r2SCAN predicts that AlLa2N5W (Cc, No. 9) has a net magnetization of 0.00 μ_B/atom. r2SCAN predicts that C3Mo2Ta2 (P4/nmm, No. 129) has a net magnetization of 0.00 μ_B/atom. r2SCAN gives Cu2O5V (C2/c, No. 15) (remark: the magnetic order is undecided) a net magnetization of 0.25 μ_B/atom. r2SCAN gives C2TiU2 (C2/m, No. 12) (remark: the magnetic order is undecided) a net magnetization of 0.00 μ_B/atom. r2SCAN gives GaSi3 (Pmma, No. 51) a net magnetization of 0.00 μ_B/atom. r2SCAN gives FeO4Os (P21212, No. 18) a net magnetization of 0.00 μ_B/atom. r2SCAN predicts that BaMgMnN2 (P4/nmm, No. 129) has a net magnetization of 0.00 μ_B/atom. r2SCAN+rVV10 gives Nb2S2Se (Cmcm, No. 63) a net magnetization of 0.00 μ_B/atom.